- RhPt2ZnO6 (Cmmm), Au substituting for Pt, 1 in 6: vdW-DF-cx density of states N(E) averaged over approximately EF ± 0.4 eV 0.332 states/eV per atom
- orthorhombic Ni5AgAu2In16 (I222, orthorhombic): SG4 density of states N(E) averaged over approximately EF ± 0.4 eV 0.453 states/eV per atom
- tetragonal MgInAl (I4mm, tetragonal), neutral vacant Al site (VAl), supercell of 27 atoms: N12-SX density of states N(E) averaged over approximately EF ± 0.4 eV 0.339 states/eV per atom
- rhombohedral Mg2IrAl3 (R-3m, rhombohedral), neutral Mg-on-Al antisite defect (MgAl), supercell of 24 atoms: MS-PBEl density of states N(E) averaged over approximately EF ± 0.4 eV 0.325 states/eV per atom
- Sc3CoAu2 (P4/mmm), Nb substituting for Sc (13-fold site), 1 in 12: PBEsol density of states N(E) averaged over approximately EF ± 0.4 eV 0.853 states/eV per atom, spin polarisation near the Fermi level -1.00 %, max. atomic spin moment ms 0.135 μB
- Heusler Co2MnGa: MS-B86bl density of states N(E) averaged over approximately EF ± 0.4 eV 0.642 states/eV per atom, spin polarisation near the Fermi level 48.80 %, max. atomic spin moment ms 2.750 μB [measured: ordered moment = 3 μB (L21, for Mn)]
- tetragonal NbCu2Zn3 (P4/mmm, tetragonal): r2SCAN+SOC density of states N(E) averaged over approximately EF ± 0.4 eV 0.347 states/eV per atom
- monoclinic YCuAl2 (C2/m, monoclinic), neutral vacant Y site (VY) (20-fold site), supercell of 36 atoms: r2SCAN+rVV10 density of states N(E) averaged over approximately EF ± 0.4 eV 0.506 states/eV per atom
- ScRh2NiB (P4/mmm), Ru substituting for Rh, 1 in 12: LDA density of states N(E) averaged over approximately EF ± 0.4 eV 0.432 states/eV per atom
- FeAl3Si2 (I4cm), neutral Al vacancy (9-fold site), 24-atom cell: mBEEF density of states N(E) averaged over approximately EF ± 0.4 eV 0.300 states/eV per atom
- tetragonal Ti4AuAg (P4/mmm, tetragonal): TM density of states N(E) averaged over approximately EF ± 0.4 eV 0.739 states/eV per atom
- monoclinic ordered Ba0.5Sr1.5Zn (C2/m, monoclinic), neutral H interstitial (H_i), supercell of 36 atoms: r2SCAN density of states N(E) averaged over approximately EF ± 0.4 eV 1.093 states/eV per atom
- tetragonal Ag2CuSbSe4 (I-42m, tetragonal): HSE06 density of states N(E) averaged over approximately EF ± 0.4 eV 0.098 states/eV per atom
- monoclinic Ga2Al2N3As (Cm, monoclinic), neutral vacant Ga site (VGa) (site 4 of 4), supercell of 32 atoms: r2SCAN+SOC density of states N(E) averaged over approximately EF ± 0.4 eV 0.074 states/eV per atom
- monoclinic Hf3Nb3TiC7 (Cm, monoclinic), neutral vacant C site (VC) (site 4 of 7), supercell of 42 atoms: r2SCAN+SOC density of states N(E) averaged over approximately EF ± 0.4 eV 0.254 states/eV per atom
- monoclinic Nb2TaMo6 (C2/m, monoclinic): r2SCAN density of states N(E) averaged over approximately EF ± 0.4 eV 0.512 states/eV per atom
- trigonal YCuZn (P31m, trigonal), substitutional Al on the Zn site (AlZn), 1 out of 9: SOGGA density of states N(E) averaged over approximately EF ± 0.4 eV 0.693 states/eV per atom
- monoclinic Mo2Sn3Te10 (C2/m, monoclinic): HSE06 density of states N(E) averaged over approximately EF ± 0.4 eV 0.437 states/eV per atom
- Cr2B (I4/mcm), Fe substituting for Cr, 1 in 16: HSE06 density of states N(E) averaged over approximately EF ± 0.4 eV 0.438 states/eV per atom
- Ti2VFe (P4/mmm): r2SCAN density of states N(E) averaged over approximately EF ± 0.4 eV 0.994 states/eV per atom
- B20 nickel monosilicide (P213, cubic), substitutional Ge on the Si site (GeSi), 1 out of 16: PBEsol density of states N(E) averaged over approximately EF ± 0.4 eV 0.366 states/eV per atom
- NbS (P3m1), Cr substituting for Nb, 1 in 18: HSE06 density of states N(E) averaged over approximately EF ± 0.4 eV 0.457 states/eV per atom, spin polarisation near the Fermi level -3.61 %, total spin magnetic moment of the cell 3.732 μB, max. atomic spin moment ms 3.710 μB
- hexagonal LaGaAl (P63/mmc, hexagonal), substitutional Ge on the Al site (GeAl), 1 out of 8: HSE06 density of states N(E) averaged over approximately EF ± 0.4 eV 0.413 states/eV per atom
- hexagonal Zr6RuSe2 (P-62m, hexagonal): LDA density of states N(E) averaged over approximately EF ± 0.4 eV 0.774 states/eV per atom
- PtZn3 (Pm-3m), Co substituting for Pt, 1 in 8: HISS density of states N(E) averaged over approximately EF ± 0.4 eV 0.261 states/eV per atom
- Pd5AuAs (P4/mmm), neutral Au vacancy, 28-atom cell: r2SCAN+SOC density of states N(E) averaged over approximately EF ± 0.4 eV 0.570 states/eV per atom
- cubic tin ditelluride (Pa-3, cubic): r2SCAN (remark: doubtful: the average over energy may be far from the value at the Fermi level itself, and can even change the other way) density of states N(E) averaged over approximately EF ± 0.4 eV 0.445 states/eV per atom
- NiAs-type IrSn (P63/mmc), Co substituting for Sn, 16.7% Co: HSE06 density of states N(E) averaged over approximately EF ± 0.4 eV 0.291 states/eV per atom, spin polarisation near the Fermi level -4.21 %, total spin magnetic moment of the cell 2.887 μB, max. atomic spin moment ms 2.656 μB
- FePd7 (I4/mmm): PBEsol density of states N(E) averaged over approximately EF ± 0.4 eV 1.127 states/eV per atom, spin polarisation near the Fermi level -18.13 %, max. atomic spin moment ms 3.338 μB
- Ta4VPd (Amm2): PBEsol density of states N(E) averaged over approximately EF ± 0.4 eV 0.940 states/eV per atom, energy relative to the composition-weighted average of V5Pd and Ta5Pd in their Cmmm forms 15.12 meV atom⁻¹
- trigonal HfTaS2Se2 (P3m1, trigonal): r2SCAN+D3(BJ) density of states N(E) averaged over approximately EF ± 0.4 eV 0.336 states/eV per atom
- hexagonal W4C3Si (P63/mmc, hexagonal): r2SCAN density of states N(E) averaged over approximately EF ± 0.4 eV 0.552 states/eV per atom